Computed values

half-Heusler ZrNiGe, hole transport | r2SCAN + SOC (remark: The undoped crystal's own electrons and holes change the coefficient by 10 μV/K or more up to 10¹⁸ per cm³ at 600 K and up to 10¹⁹ at 900 K, and the second set's often at heavier doping and lower temperature too. Those values, of which some even have their sign reversed, hang on the gap, and on giving electrons and holes the same relaxation time. HSE06 gives these bands a gap of 0.82 eV) | Seebeck coefficient at 600 K and a carrier concentration of 1e+18 cm⁻³: 685 uV/K | Seebeck coefficient at 600 K and a carrier concentration of 1e+19 cm⁻³: 514 uV/K | Seebeck coefficient at 600 K and a carrier concentration of 1e+20 cm⁻³: 318 uV/K | Seebeck coefficient at 600 K and a carrier concentration of 1e+21 cm⁻³: 140 uV/K
RhTaO4 (No. 109), hole transport | r2SCAN + SOC (remark: The undoped crystal's own electrons and holes change the coefficient by 10 μV/K or more up to 10¹⁸ per cm³ at 900 K, and the second set's often at heavier doping and lower temperature too. Those values hang on the gap, and on giving electrons and holes the same relaxation time. r2SCAN usually makes a gap too narrow. HSE06 gives these bands a gap of 2.72 eV) | Seebeck coefficient at 600 K and a carrier concentration of 1e+18 cm⁻³: 702 uV/K | Seebeck coefficient at 600 K and a carrier concentration of 1e+19 cm⁻³: 504 uV/K | Seebeck coefficient at 600 K and a carrier concentration of 1e+20 cm⁻³: 308 uV/K | Seebeck coefficient at 600 K and a carrier concentration of 1e+21 cm⁻³: 130 uV/K
NaCaIrH6 (No. 216), electrons as charge carriers | HSE06 + SOC | Seebeck coefficient at 600 K and a carrier concentration of 1e+18 cm⁻³: -596 uV/K | Seebeck coefficient at 600 K and a carrier concentration of 1e+19 cm⁻³: -398 uV/K | Seebeck coefficient at 600 K and a carrier concentration of 1e+20 cm⁻³: -208 uV/K | Seebeck coefficient at 600 K and a carrier concentration of 1e+21 cm⁻³: -66 uV/K
CdSnSbAs (No. 24), hole transport | r2SCAN + SOC (remark: The undoped crystal's own electrons and holes change the coefficient by 10 μV/K or more up to 10¹⁹ per cm³ at 300 K, up to 10¹⁹ at 600 K and up to 10²⁰ at 900 K, and the second set's often at heavier doping and lower temperature too. Those values, of which some even have their sign reversed, hang on the gap, and on giving electrons and holes the same relaxation time. r2SCAN usually makes a gap too narrow. HSE06 gives these bands a gap of 0.01 eV) | Seebeck coefficient at 600 K and a carrier concentration of 1e+18 cm⁻³: -57 uV/K | Seebeck coefficient at 600 K and a carrier concentration of 1e+19 cm⁻³: 74 uV/K | Seebeck coefficient at 600 K and a carrier concentration of 1e+20 cm⁻³: 149 uV/K | Seebeck coefficient at 600 K and a carrier concentration of 1e+21 cm⁻³: 66 uV/K
GaTeCl (No. 58), electrons as charge carriers | r2SCAN + SOC | Seebeck coefficient at 600 K and a carrier concentration of 1e+18 cm⁻³: -658 uV/K | Seebeck coefficient at 600 K and a carrier concentration of 1e+19 cm⁻³: -460 uV/K | Seebeck coefficient at 600 K and a carrier concentration of 1e+20 cm⁻³: -266 uV/K | Seebeck coefficient at 600 K and a carrier concentration of 1e+21 cm⁻³: -103 uV/K
SrV2O6 (No. 62), hole transport | r2SCAN + SOC (remark: The holes are so heavy that they may hop rather than move in bands, which the calculation assumes) | Seebeck coefficient at 600 K and a carrier concentration of 1e+18 cm⁻³: 857 uV/K | Seebeck coefficient at 600 K and a carrier concentration of 1e+19 cm⁻³: 659 uV/K | Seebeck coefficient at 600 K and a carrier concentration of 1e+20 cm⁻³: 461 uV/K | Seebeck coefficient at 600 K and a carrier concentration of 1e+21 cm⁻³: 266 uV/K
CdTe (No. 181), electrons as charge carriers | HSE06 + SOC | Seebeck coefficient at 600 K and a carrier concentration of 1e+18 cm⁻³: -260 uV/K | Seebeck coefficient at 600 K and a carrier concentration of 1e+19 cm⁻³: -102 uV/K
LuVO4 (No. 63), hole transport | r2SCAN + SOC | Seebeck coefficient at 600 K and a carrier concentration of 1e+18 cm⁻³: 800 uV/K | Seebeck coefficient at 600 K and a carrier concentration of 1e+19 cm⁻³: 602 uV/K | Seebeck coefficient at 600 K and a carrier concentration of 1e+20 cm⁻³: 403 uV/K | Seebeck coefficient at 600 K and a carrier concentration of 1e+21 cm⁻³: 208 uV/K